Calculated properties

Ni2HfSi2 in #129 was studied in DFT (r2SCAN), where its density of states within about 0.4 eV of the Fermi level equals 0.423 states/eV per atom.
a BeBaPH(11-20) slab in #156 (t_film = 17.9 Å) was studied in HISS, where its calculated smallest direct gap equals 2.698 eV.
Within mBEEF, the (11-20) surface of ScSb in P63/mmc (4.1 Å film) is found to have a calculated band gap of 0.82 eV.
Within DFT (r2SCAN), a ZrCdF6(001) slab in #225 (t_film = 8.4 Å) is found to have an electron affinity of 3.93 eV.
Within DFT (r2SCAN), Ga4B2N4AsP in Cm (remark: doubtful) is found to have a hole mass (harmonic mean over directions) of 0.313 m_e.
Within r2SCAN+D3(BJ), a ZrSrO3(010) slab in #15 (t_film = 10.0 Å) is found to have an ionization energy of 4.73 eV.
In substituting for Ag (site 1 of 2) in AuAg2Sn in I-4m2 (1 in 16) was studied in DFT (PBEsol), where its density of states within about 0.4 eV of the Fermi level equals 0.348 states/eV per atom.
Within r2SCAN+D3(BJ)-ATM, an ordered Mg0.4Cd0.4Zn0.2S(100) slab in #44 (t_film = 4.0 Å) is found to have an ionization energy of 6.34 eV.